Calculated properties

r2SCAN run on potassium permanganate (Pnma), (001) surface, 11.1 Å thick layer finished: electron affinity χ = 5.63 eV
PET-OMat-S (machine-learned potential) run on ordered In0.5Ga0.5As (R-3m), Si incorporated on the Ga sublattice, 1/7 substitution finished: substitutional energy = 0.24 eV
r2SCAN run on CaLaPd2As2 (P-3m1), neutral Pd vacancy, 24-site supercell finished: DOS within ~0.4 eV of E_F = 0.324 states/eV per atom
MS1 run on In6NAs5 (Cm), neutral In vacancy (site 2 of 4), supercell size: 36 atoms, reference: pure elements (remark: doubtful: it includes the strain energy of another functional's geometry) finished: formation energy = 3.14 eV
r2SCAN+D4+SOC run on BaSrNCl (R3m), (11-20) surface, 11.8 Å film finished: surface energy σ = 0.67 J/m2
PBEsol run on Ta8Cr (I4/mmm), neutral Ta vacancy (14-fold site), 27-atom cell finished: DOS within ~0.4 eV of E_F = 1.253 states/eV per atom
LDA run on ZrTi2SnSe8 (C2/m) finished: DOS within ~0.4 eV of E_F = 0.318 states/eV per atom
HSE06+D3(BJ) run on ordered In0.375Ga0.625Te0.5Se0.5 (Pm), neutral antisite In on the Ga sublattice (next to 1 Ga and 3 Se), 32-site supercell finished: theoretical largest gap near E_F = 1.228 eV, theoretical energy gap between occupied and unoccupied states = 1.228 eV
PBEsol run on Hf5Ta2C7 (P-1), neutral C vacancy (next to 3 Hf and 3 Ta), 28-atom cell (remark: doubtful: it relaxed to a cell whose proportions differ from the given one's by over 8%) finished: DOS within ~0.4 eV of E_F = 0.221 states/eV per atom
HISS run on MgSn3O4, neutral Mg vacancy in a sheet, 32-site supercell (remark: doubtful) finished: electron affinity χ = 4.34 eV
PBEsol run on Ag2HgGeS2Te2 (Fmm2), Sb incorporated on the Te sublattice, 1/8 substitution finished: substitutional energy = 0.51 eV
PBEsol+SOC run on NpPd2Ge2 (I4/mmm), (100) surface, 8.2 Å film finished: DOS within ~0.2 eV of E_F = 1.588 states/eV per atom, highest spin moment of any atom = 3.699 μB, magnitude of the largest atomic orbital magnetic moment = 4.060 μB
HSE06 run on La5AlSe8 (I-4), neutral La vacancy (site 2 of 2), 28-atom cell finished: theoretical largest gap near E_F = 1.139 eV, theoretical energy gap between occupied and unoccupied states = 0.000 eV
r2SCAN run on Sc3As2Se (C2/c) finished: theoretical band gap E_g = 0.00 eV
r2SCAN+SOC run on LaCuS2 (P21/c), Se substituting for S (3-fold site), 1 in 16 finished: theoretical largest gap near E_F = 1.476 eV, theoretical energy gap between occupied and unoccupied states = 1.476 eV
HISS+SOC run on AgSbSe (Pnma), (010) surface, 4.3 Å thick layer finished: ionisation energy = 5.47 eV